First-principles data

We ran PBEsol on Mg<sub>2</sub>Hg<sub>4</sub>S<sub>4</sub>TeSe (space group Cm) (remark: doubtful: the gap is so narrow that the bands may be inverted) and found that its hole mass (harmonic mean over directions) is 0.113 m_e.

We ran r2SCAN+rVV10 on NaLaNiCuAs<sub>2</sub> (space group P-6m2) (2 + 2 superlattice) and found that its volume is 20 Å³/atom.

When Nb<sub>2</sub>Mo<sub>2</sub>C<sub>3</sub> (space group R-3m) (2 + 2 superlattice) is calculated with HSE12, the calculated band gap is 0.0 eV.

We ran LDA on Zr2ZnN (space group Cmcm) and found that its density of states within about 0.4 eV of the Fermi level is 0.464 states/eV per atom.

Experiment gives SnO2 (P42/mnm) a formation enthalpy of -138.8 kcal/mol (rutile). When tetragonal rutile SnO<sub>2</sub> is calculated with PBEsol, the formation energy is -1.7 eV/atom.

We ran r2SCAN on Y<sub>10</sub>BC (space group P2<sub>1</sub>/m) (2 + 2 superlattice) and found that its mean distance from C to its 6 nearest neighbours is 2.474 Å and its mean distance from B to its 6 nearest neighbours is 2.583 Å.

When Ba<sub>2</sub>CPNIBr (space group Pm) (2 + 2 superlattice) is calculated with r2SCAN, the onset of strong absorption (10 per μm) is 3.180 eV, the reflectance at 589 nm is 13.91 %, the refractive index at 589 nm is 2.189, the extinction coefficient at 589 nm is 0.000, the refractive index at 193 nm is 2.063 and the extinction coefficient at 193 nm is 0.947.

When ordered PbSe<sub>0.5</sub>S<sub>0.5</sub> (space group P4/mmm) (3 + 3 superlattice) is calculated with PET-MAD-S 1.6 (machine-learned potential), the shear modulus (Hill average) is 24.48 GPa, the Young's modulus (Hill average) is 63.43 GPa, the Poisson's ratio (Hill average) is 0.295, the longitudinal speed of sound in a polycrystal is 3.300 km/s, the transverse speed of sound in a polycrystal is 1.778 km/s and the elastic Debye temperature is 194.2 K.

We ran HSE06 on Y3CdN (space group P4/mmm) and found that its density of states within about 0.4 eV of the Fermi level is 0.710 states/eV per atom.

When MnCoFe<sub>2</sub>Al<sub>8</sub> (space group P4/mmm) (2 + 2 superlattice) is calculated with LDA, the density of states within about 0.4 eV of the Fermi level is 0.506 states/eV per atom, the spin polarisation near the Fermi level is -24.70 % and the largest spin moment on one atom is 0.940 μB.

When Mn<sub>2</sub>Co<sub>2</sub>Pt<sub>2</sub>AlGa (space group Pmn2<sub>1</sub>) (2 + 2 superlattice) is calculated with PBEsol, the density of states within about 0.4 eV of the Fermi level is 0.348 states/eV per atom, the spin polarisation near the Fermi level is 31.19 % and the largest spin moment on one atom is 3.378 μB.

We ran MACE-MPA-0 (machine-learned potential) on CaPd<sub>2</sub>SnSi (space group I4mm) and found that its elastic constant C44 is 23.70 GPa, its highest zone-centre vibration of the computed cell is 276.3 cm⁻¹, its Poisson's ratio (Hill average) is 0.368, its longitudinal speed of sound in a polycrystal is 4.086 km/s, its transverse speed of sound in a polycrystal is 1.866 km/s and its elastic Debye temperature is 229.8 K.